Simulation summary

[a fit to the RPA's screening (on r2SCAN's bands)] W6TlBr9Cl4 (space group Imm2): screening parameter = 1.22 Å⁻¹
[a fit to the RPA's screening (on r2SCAN's bands)] HgMgBa4P4 (space group Cm): screening parameter = 1.18 Å⁻¹
[a fit to the RPA's screening (on r2SCAN's bands)] zinc phosphorus triselenide (Zn2P2Se6) (space group R-3): screening parameter = 1.22 Å⁻¹
[a fit to the RPA's screening (on r2SCAN's bands)] Tl3AsS3 (space group R3m): screening parameter = 1.20 Å⁻¹